## Ir$_{2}$O$_{2}$F$_{3}$(001) slab (space group C2/c), t$_{film}$ = 5.4 Å
GGA-PBEsol results
surface formation energy: 1.30 J m⁻²

## HfZrTi2S4Se4 (space group C2/m)
HSE06+D3(BJ) results
remark: doubtful: the cell and its end members may not have kept one structure
formation energy referenced to the P2/m phases of ZrTiS$_{2}$Se$_{2}$ and HfTiS$_{2}$Se$_{2}$: 0.140 meV/atom

## Y2Pt4InGa3 (space group P-4m2), neutral In-on-Pt antisite (site 2 of 3), 30-atom cell
GGA-PBEsol results
electronic density of states near the Fermi level (within about 0.4 eV): 0.527 states/eV per atom

## Fr$_{2}$ScAgCl$_{6}$(110) slab (space group Fm-3m), t$_{film}$ = 14.7 Å
r2SCAN+SOC results
remark: doubtful: it includes the strain energy of another functional's geometry
surface formation energy: 0.23 J m⁻²

## Zr2TiN (space group P63/mmc), (11-20) surface, 6.3 Å film
GGA-PBEsol results
surface formation energy: 2.09 J m⁻²

## MgAgLa$_{4}$HgSn (space group Pmmm)
GGA-PBEsol results
bulk modulus K: 49 GPa

## In8TeS2Se5 (space group Pm)
r2SCAN+D4 results
mean atomic volume: 29.9 Å^3/atom

## LaZrTe$_{3}$(100) slab (space group C2/m), t$_{film}$ = 12.6 Å
HSE12s results
work function φ: 3.81 eV

## Na$_{2}$AgPbCl$_{6}$ (space group R3), point defect Ag$_\text{Na}^{0}$ (site 2 of 2), 30 atoms per supercell
r²SCAN results
mean outward NN displacement Δr around the defect: -0.053 angstrom
maximum displacement of a host atom from its unrelaxed position: 0.079 angstrom

## Ga$_{2}$Al(001) slab (space group P4/mmm), t$_{film}$ = 12.2 Å
GGA-PBEsol results
surface formation energy: 0.55 J m⁻²

## In$_{4}$AlN$_{2}$As$_{3}$ (space group Cm), point defect Sn$_\text{In}$ (next to 4 As), 1 in every 12 substituted
HSE results
electronic density of states near the Fermi level (within about 0.4 eV): 0.069 states/eV per atom

## Na2CuF4 (space group P21/c)
DFT-LDA results
net magnetization: 0.14 μ_B/atom